Computed values

CuAu14Al in #38 / r²SCAN / ΔEf: 0.0 eV per atom
Ca2Eu2P2O in I4/mmm / r²SCAN / ΔEf: -1.9 eV per atom
Y2ZnGa2 in #127 / r²SCAN / ΔEf: -0.6 eV per atom
Pd3InSb2 in P21/m / r²SCAN / ΔEf: -0.4 eV per atom
YRuF6 in #12 / r²SCAN / ΔEf: -3.1 eV per atom
Mg2ZrPt9 in #123 / r²SCAN / ΔEf: -0.8 eV per atom
La8Ru3Ir2 in #12 / r²SCAN / ΔEf: -0.4 eV per atom
ordered AgGa0.5Al0.5 in #15 / r²SCAN / ΔEf: 0.0 eV per atom
RbLiHgBr4 in P21/m / r2SCAN+rVV10 / ΔEf: -1.3 eV per atom
NaCeVF6 in P-31c / r2SCAN+U / ΔEf: -3.5 eV per atom
Ag2AuPS4 in #42 / r²SCAN / ΔEf: -0.2 eV per atom
C10H7BrN2 in #14 / r2SCAN+rVV10 / ΔEf: 0.0 eV per atom
Ti6MoFe5 in #65 / r²SCAN / ΔEf: -0.2 eV per atom
Mn6FeIr in #123 / r²SCAN / ΔEf: -0.2 eV per atom
Ta2Nb6Mo in #2 / r²SCAN / ΔEf: 0.0 eV per atom
Tm2Fe17C3 in #166 / r²SCAN / ΔEf: -0.1 eV per atom
Ti2Co2Ga in #127 / r²SCAN / ΔEf: -0.3 eV per atom
BaCa2Al9 in #166 / r²SCAN / ΔEf: -0.3 eV per atom
Na2Pb2USe6 in #12 / r2SCAN+rVV10 / ΔEf: -1.0 eV per atom
Rb5SmO4 in #59 / r2SCAN+rVV10 / ΔEf: -1.8 eV per atom
Ti2WSi6 in #21 / r²SCAN / ΔEf: -0.5 eV per atom
LaMnRhP2 in #119 / r²SCAN / ΔEf: -1.1 eV per atom
SrCu2Si in #63 / r²SCAN / ΔEf: -0.2 eV per atom
Sb3SCl7 in Cm / r2SCAN+rVV10 / ΔEf: -0.9 eV per atom
MgPt2Cu in #139 / r²SCAN / ΔEf: -0.6 eV per atom
SrCaCu in #12 / r²SCAN / ΔEf: 0.0 eV per atom
RbPuS4 in #125 / r²SCAN / ΔEf: -1.3 eV per atom
Rb2Ce3S6 in #12 / r2SCAN+rVV10 / ΔEf: -2.1 eV per atom
MnPdAu4 in #12 / r²SCAN / ΔEf: -0.2 eV per atom
Hf3Rh2Ir in P-3m1 / r²SCAN / ΔEf: -0.9 eV per atom
V2W5Cr in #55 / r²SCAN / ΔEf: 0.0 eV per atom
ordered Ba0.5Ca0.5AuP in #164 / r²SCAN / ΔEf: -1.0 eV per atom